Computed values

When Si_Se in α-germanium monoselenide (space group Pnma) is calculated with r2SCAN+rVV10, the nearest-neighbour Si–Se distance, charge state +2 is 2.39 Å and the off-center displacement of Si (charge state +2) is 1.12 Å.
When Si on Se's site in orthorhombic Sb2Se3 (space group Pnma) (on the 4c site with 3 Sb neighbours at a mean 2.87 Å) is calculated with DD-RSH-CAM, the nearest-neighbour Si–Se distance, charge state +4 is 2.27 Å, the off-center displacement of Si (charge state +4) is 1.31 Å, the nearest-neighbour Si–Se distance, charge state +2 is 2.31 Å, the off-center displacement of Si (charge state +2) is 0.65 Å, the nearest-neighbour Si–Se distance, charge state 0 is 2.43 Å and the off-center displacement of Si (charge state 0) is 0.81 Å.